Simulation summary

Calculations on the (100) surface of Sc5InN6 (C2/m) (4.8 Å film) with SevenNet-0 (machine-learned potential) yield a surface energy of 2.59 J/m².
With PBE+D3(BJ), we obtain for the neutral tellurium vacancy (site 3 of 6) in Bi$_{5}$SbTe$_{6}$ (P3m1) (36-atom simulation cell) a mean outward shift of the defect site's first shell of neighbours of -0.157 Å and a largest shift of a host atom of 0.175 Å.
With r²SCAN, we obtain for the neutral niobium vacancy in ZrNbC$_{2}$ (R$\bar{3}$m) (28-atom simulation cell, with respect to the elemental phases) a formation energy of 6.57 eV.
With LAK, we obtain for a (11$\bar{2}$0)-oriented surface of trimagnesium diphosphide (P$\bar{3}$m1) (12.4 Å slab) an electron affinity of 2.91 eV.
With PBE+D3(BJ), we obtain for a (11$\bar{2}$0)-oriented surface of indium gallium zinc oxide (R3m) (5.0 Å slab) an electron affinity of 4.68 eV.
Calculations on a (010)-oriented surface of Ba$_{3}$Zn$_{2}$As$_{4}$ (C2/m) (6.8 Å slab) with PBE+D3(BJ) (remark: doubtful: it includes the strain energy of another functional's geometry) yield a surface energy of 0.83 J/m².
With r²SCAN, we obtain for TiIrO$_{4}$ (Cmmm) a lattice constant a of 6.425 Å, a lattice constant b of 6.460 Å and a lattice constant c of 3.064 Å.
With PBEsol, we obtain for a (11$\bar{2}$0)-oriented surface of NiHI (P6$_{3}$/mmc) (11.1 Å slab) (remark: doubtful: it includes the strain energy of another functional's geometry) a surface energy of 0.39 J/m².
With PBEsol, we obtain for a (11$\bar{2}$0)-oriented surface of In$_{2}$GaSb$_{3}$ (P3m1) (6.8 Å slab) an electron affinity of 4.53 eV.
Calculations on a (001)-oriented surface of TaAg (P4/nmm) (6.0 Å slab) with r²SCAN yield a density of states within about 0.2 eV of the Fermi level of 1.782 states/eV per atom.
Calculations on a neutral N interstitial in BN (P-6m2) (48-atom cell, B-rich) with PBE (remark: doubtful: it includes the strain energy of another functional's geometry) yield a formation energy of 7.68 eV.
With optB86b-vdW, we obtain for a (110)-oriented surface of tantalum heminitride (I4$_{1}$/amd) (6.2 Å slab) (remark: doubtful: it includes the strain energy of another functional's geometry) a surface energy of 3.38 J/m².